[DFT (r2SCAN)] hexagonal Th2ScB6C3 (#191): occupation n_6d per Th atom = 2.2, mean energy of the filled thorium 6d states measured from the Fermi level = -4.37 eV, occupation n_5f per Th atom = 0.7, mean energy of the filled thorium 5f states measured from the Fermi level = -2.17 eV, occupation n_3d per Sc atom = 1.7, mean energy of the filled scandium 3d states measured from the Fermi level = -2.98 eV
[r2SCAN+rVV10] (O2)Bi2F6 (Cmce): occupation n_6s per Bi atom = 1.8, mean energy of the filled bismuth 6s states measured from the valence band edge = -7.00 eV, occupation n_6p per Bi atom = 1.0, mean energy of the filled bismuth 6p states measured from the valence band edge = -3.46 eV, occupation n_2p per O atom = 3.7, mean energy of the filled oxygen 2p states measured from the valence band edge = -5.00 eV
[r2SCAN shifted to the HSE06 gap] triclinic CuSeO4 (#2): direct absorption edge (α = 1 μm⁻¹) = 4.13 eV, calculated absorption onset relative to the band gap = 0.06 eV, direct absorption edge (α = 10 μm⁻¹) = 4.19 eV, direct absorption coefficient at 589 nm = 0.00 per μm, maximum theoretical PV efficiency for a 0.5-micrometer-thick absorber (direct absorption only) = 0.0 %
[r2SCAN+U] orthorhombic CdNiPt2O6 (#65): E_above_hull = 35 meV atom⁻¹, crystal density = 9.76 g/cm3, heat of formation with spin-orbit effects included = -0.974 eV atom⁻¹
[DFT (r2SCAN)] Rh2PtIn3 (P-3m1): reflectivity at 450 nm = 38 %, reflectivity at 550 nm = 40 %, reflectivity at 633 nm = 47 %, reflectivity at 650 nm = 47 %
[DFT (r2SCAN)] monoclinic Sc2Co2Si2C (#12) (remark: metallic, and in good metals electrons carry most of the heat): B/G = 1.74, speed of sound (longitudinal) = 7.53 km s⁻¹, shear-wave speed c_s = 4.29 km s⁻¹, Debye velocity = 4.77 km s⁻¹, θ_Debye = 597 K, κ_min = 1.6 W/(m K)
[r2SCAN+U] monoclinic Mg2ZnNiO4 (#10): C11 = 331 GPa, C12 = 113 GPa, C13 = 104 GPa, C22 = 342 GPa, C23 = 99.7 GPa, C33 = 348 GPa
[r2SCAN+rVV10] monoclinic Rb2Pu3S6 (#12): total magnetic moment per atom = 1.3 Bohr magnetons per atom
[DFT (r2SCAN)] hexagonal CaIr2Al9 (#191): average net Bader charge per Ca atom = 1.43 e, average net Bader charge per Ir atom = -5.73 e, average net Bader charge per Al atom = 1.12 e
[r2SCAN+U] triclinic CoBO3 (#2): ∂E_g/∂p = 19.5 meV/GPa, calculated volumetric deformation potential of the energy gap = -0.97 eV, calculated slope of the minimum direct gap vs. ln(V/V_0) = -0.91 eV, normalized volume derivative of the magnetic moment, (V/M)(dM/dV) = 0.04, K = 49.8 GPa
[r2SCAN+U shifted to the HSE06 gap] trigonal SrCoPuO6 (#163): RI at 589 nm (polarization ⊥ c) = 2.52, n (E ∥ c, λ = 589 nm) = 2.21
[r2SCAN+rVV10] rhombohedral Sr2PtGa (#160): unscreened Drude plasma energy = 4.21 eV, smallest principal value of unscreened ħω_p = 3.51 eV, lowest plasmon energy = 6.94 eV, −ε_1/ε_2 at 633 nm = 0.89, solar absorptance of an opaque sample = 40 %, visible light transmission (VLT) through a 10 nm film = 51 %
[DFT (r2SCAN)] hexagonal Al3BC3 (#194): B/G = 2.55, speed of sound (longitudinal) = 9.53 km s⁻¹, shear-wave speed c_s = 4.83 km s⁻¹, Debye velocity = 5.42 km s⁻¹, θ_Debye = 718 K, κ_min = 2.1 W/(m K)
[r2SCAN+rVV10 shifted to the HSE06 gap] Cs2Pt3US6 (Fmmm): n (E ∥ a, λ = 589 nm) = 2.79, index of refraction for b-polarized light (589 nm) = 2.39, n (E ∥ c, λ = 589 nm) = 2.80
[DFT (r2SCAN)] rhombohedral Li2ScPuO6 (#146): electron effective mass for density of states calculations = 13 m0, conduction-band effective DOS at 300 K = 1.2e+21 per cm³, ΔE to next CB (same spin) = 0.02 eV, effective mass of holes = 2.8 m0, DOS effective mass m*_DOS (holes) = 8.8 m0, N_V (300 K) = 6.6e+20 per cm³
[DFT (r2SCAN)] monoclinic Sc5Pt (#12): closest Sc–Pt contact distance = 2.74 Å, Sc–Sc nearest-neighbor distance = 3.06 Å
[DFT (r2SCAN)] Zn6Ga2Al (P-1): V_zz(Ga) = -4.44 ×10²¹ V/m², η_Q(Ga) = 0.44, magnitude of e²qQ/h at the Ga site = 18.4 MHz, maximum gallium nuclear quadrupole resonance (NQR) frequency = 9.46 MHz, V_zz(Al) = 0.82 ×10²¹ V/m², η_Q(Al) = 0.94
[r2SCAN+rVV10] rhombohedral Ca4Y3ScTe8 (#166): occupation n_4d per Y atom = 2.2, occupation n_3d per Sc atom = 1.9, mean energy of the filled scandium 3d states measured from the Fermi level = -2.49 eV, occupation n_5s per Te atom = 1.7, mean energy of the filled tellurium 5s states measured from the Fermi level = -12.64 eV, occupation n_5p per Te atom = 4.9
[DFT (r2SCAN)] rhombohedral Ba2Mg(BO3)2 (#166): shear modulus G = 27.6 GPa, Young's modulus of elasticity = 75.7 GPa, Poisson's ratio (μ) = 0.37, crystal density = 5.05 g/cm3, K = 88.6 GPa, universal anisotropy index A^U = 11
[DFT (r2SCAN)] Ti3PO2 (P-3m1): closest Ti–O contact distance = 2.16 Å, closest Ti–P contact distance = 2.46 Å
[DFT (r2SCAN)] tetragonal Ca2Rh4SnSb3 (#115): Ca 3d PDOS at E_F (states/eV/Ca atom) = 0.34, Rh 4d PDOS at E_F (states/eV/Rh atom) = 0.56, Sn 5s PDOS at E_F (states/eV/Sn atom) = 0.039, Sn 5p PDOS at E_F (states/eV/Sn atom) = 0.33, Sb 5s PDOS at E_F (states/eV/Sb atom) = 0.026, Sb 5p PDOS at E_F (states/eV/Sb atom) = 0.39
[DFT (r2SCAN)] triclinic Na2AgZnF8 (#2): hole band mass in a direction inclined at 3° to [001] = 2.3 m0
[DFT (r2SCAN)] Cs3LaSb2O6 (P-3m1): effective mass of electrons in the (001) plane = 1.3 m0, effective mass of electrons along the crystallographic c axis = 18 m0
[r2SCAN+U] BaNpO3 (Pnma): average net Bader charge per Ba atom = 1.57 e, average net Bader charge per Np atom = 2.47 e, average net Bader charge per O atom = -1.34 e